Computed values

LDA gives cubic scandium nitride a longitudinal speed of sound in a polycrystal of 9.976 km/s, a transverse speed of sound in a polycrystal of 6.172 km/s and an elastic Debye temperature of 914.7 K. In the lab, it shows a Debye temperature of 721 K.
optB88-vdW predicts that cubic diamond (carbon) has a longitudinal speed of sound in a polycrystal of 17.81 km/s, a transverse speed of sound in a polycrystal of 12.12 km/s and an elastic Debye temperature of 2183 K. In experiments on it, the longitudinal speed of sound is 18350 m/s (diamond, 293 K), the transverse speed of sound is 12.8 km/s (diamond) and the Debye temperature is 1860 K (diamond, approximate).
PET-OMat-S+D3(BJ) (machine-learned potential) predicts that cubic Sr$_3$NCl$_3$ in Pm$\bar{3}$m has a longitudinal speed of sound in a polycrystal of 4.988 km/s, a transverse speed of sound in a polycrystal of 2.970 km/s and an elastic Debye temperature of 328.9 K.
GGA-PBEsol predicts that B1 indium nitride has a longitudinal speed of sound in a polycrystal of 6.144 km/s, a transverse speed of sound in a polycrystal of 3.574 km/s and an elastic Debye temperature of 504.8 K. In the lab, InN (P63mc) shows a Debye temperature of 660 K (calorimetric, fit over narrow temperature range, heat capacity Debye fit).